- rhombohedral Ca1 Ga2 Ge1 O6 (R3̄): AM05 volume 12.3 Å³ per atom
- HfCoSi (Pnma), +2.4% biaxial strain in the (001) plane: DFT-r2SCAN volume 14.6 Å³ per atom
- tetragonal As3 Ga1 In2 (I4/mmm): DFT-r2SCAN volume 21.7 Å³ per atom
- triclinic C₂₄H₁₅BiF₆O₈S₈ (P1̄): SevenNet-l3i5+D3(BJ) (machine-learned potential) volume 11.7 Å³ per atom